DFT results

Task: estimate the r2SCAN+rVV10 result for a threefold-coordinated Si atom with one dangling bond and three O neighbours, near the interface between SiO2 and Si(110) (4.3 Å into the amorphous SiO2 from interface 2, total charge 0, reaction: Si• + HF → Si-F + H) (remark: one path at one site in one model; the released atom ends up bonded, not free; may include a change elsewhere in the stack; not checked against measurements).
Answer: ETS − E(DB⁰) − E(HF, gas) 0.16 eV and asymptotic reaction energy (separated reactants to separated products) -1.10 eV

Task: estimate the RPBE result for a near-interface Ga dangling bond backed by three N, SiO2 on the polar faces of GaN (0.7 Å into the GaN from interface 1, the Ga face, (0001), of GaN against SiO2, total charge 0, reaction: among the atoms of Ga• + HF, a step that breaks N-Ga, Ga-F and O-H and forms Ga-H, Ga-F and Ga-O) (remark: one path at one site in one model; a more direct path may be much lower; more than one step, with one saddle converged; not checked against measurements).
Answer: ETS − E(DB⁰) − E(HF, gas) 1.30 eV

Task: estimate the r2SCAN+rVV10 result for a Si dangling bond (backed by two Ge and one Si) near the interface of HfO2/SiO2 on Si0.75Ge0.25(001) strained to Si (0.6 Å into the Si0.75Ge0.25 from interface 4, the lower (001) face of Si0.75Ge0.25 against SiO2, total charge 0, reaction: Si• + HF → Si-F + H) (remark: one path at one site in one model; a route with other bond changes is lower; the released atom ends up bonded, not free; not checked against measurements).
Answer: ETS − E(DB⁰) − E(HF, gas) 1.19 eV